DFT results

A selenium-for-oxygen substitution in monoclinic HfO2 (O site surrounded by 4 Hf atoms averaging 2.20 Å away, m_tot(q = +5) = 1 μB, m_tot(q = +4) = 0 μB) was studied in HISS (remark: it has rearranged away from the named sites; one charge is never the lowest (negative U); an unsure charge correction; such values missed their lab check), where its full width at half maximum of the emission band at 0 K for electron capture at charge +5 equals 0.51 eV.